First-principles data

At the r²SCAN level, monoclinic Co2VAsO7 (space group Cm) shows a largest spin moment on one atom of 2.690 μB.